With HSE, we obtain for F interstitial near the amorphous HfO₂/amorphous InGaZn₄O₇ interface (0.0 Å into the amorphous InGaZn4O7 from interface 1, bonded to 2 Hf + 1 Zn at charge -1) (remark: one site in one model) a spin-only total magnetic moment of the supercell, charge state -1 of 0.00 μ_B, a length of the shortest bond formed by the F atom, with Zn, charge state -1 of 1.984 Å and a net atomic charge on the F atom from IAO population analysis, charge state -1 of -0.61 e. With ωB97M(2) with measured sublimation enthalpies, we obtain for the reaction MoH2Cp2(g) + 2/3 CH3OH(g) → Mo(s) + 10/3 CH3CCH(g) + 2/3 HCHO(g) (remark: the same calculation in ωB97M-V missed its lab check) a ΔrH(298 K) of 4.59 eV.